At the HSE06 hybrid DFT level, the (Sr_Hf–F_O) defect complex in monoclinic hafnium(IV) oxide (remark: the host may rearrange around F_O–Sr_Hf(+2); a lower state of F_O–Sr_Hf(+2) may be missing; shallow levels aren't counted) shows a highest stable charge state of 2 e.